| compound | symmetry | case | theory | total magnetic moment per atom [Bohr magnetons per atom] |
|---|---|---|---|---|
| In3VO6 | R3 | spins alternating (10-11) planes | r²SCAN | 0.0 |
| MnPdSeS3 | Cm | on the lattice of MnNiSeS3 | LDA | 0.4 |
| Ga2Cr2SeS5 | Cm | spins alternating (001) planes | HSEsol | 0.0 |
| CePt | Cmcm | +1.2% uniaxial strain along [100] | GGA-PBEsol | 0.2 |
| CuBa4O5 | I4/m | on the lattice of Ca4CuO5 | GGA-PBEsol | 0.1 |
| PbRuBa2S6 | P4/mmm | at 2 GPa | mBEEF | 0.3 |
| Ni8IrCoNb2 | P-4m2 | -1.6% uniaxial strain along [100] | optPBE-vdW | 0.2 |
| Pt3CoIr4Sr8 | R3m | - | LDA | 0.1 |
| CrNi6Bi | P4/mmm | - | WC | 0.3 |
| Ti2Pt6B | Fm-3m | - | LDA | 0.3 |
| HgZn2Co3Zr3 | Ama2 | Pm order with 67% unlike pairs | HSE | 0.4 |
| NiCoRuV | Pmmm | - | LDA (VWN) | 0.1 |